DFT-PBE predicts that the (11-20) surface plane of ordered Mg0.5Zn0.5O (space group R3m, no. 160) (9.8 Å slab) has a VBM depth below vacuum of 5.54 eV.

DFT-PBEsol gives the (0001) surface plane of Al3Pt2 (space group P-3m1, no. 164) (15.7 Å slab) an average DOS within approximately ±0.2 eV of the Fermi level of 0.177 states/eV per atom.

PBEsol+D3(BJ) predicts that ordered Mg0.75Zn0.25F2 (space group Immm, no. 71) (remark: doubtful: it includes the strain energy of another functional's geometry) has a heat of formation of -3.23 eV/atom.

LAK gives B4Co6YZr (space group P6/mmm, no. 191) (remark: doubtful: it includes the strain energy of another functional's geometry) a heat of formation of -0.24 eV/atom.

DFT-PBE predicts that a neutral In-site vacancy (V_In) (site 2 of 2) in ordered In0.5Ga0.5Te (space group P2/m, no. 10) (24 atoms/cell) has an avg. 1NN radial relaxation around the defect (+ outward, − inward) of 0.065 angstrom and a largest displacement of a host atom of 0.260 angstrom.

PBE+D3(BJ) gives LiBiO3 (space group R-3) (remark: doubtful: it includes the strain energy of another functional's geometry) a heat of formation of -1.27 eV/atom.

DFT-PBE gives the (11-20) surface of Hg2Zn2Se2TeS (space group R3m) (4.3 Å film) a surface energy σ of 0.07 J/m^2.

DFT-PBE predicts that the (10-10) surface plane of zirconium(III) nitride (space group P63/mmc, no. 194) (5.5 Å slab) has an average DOS within approximately ±0.2 eV of the Fermi level of 0.427 states/eV per atom.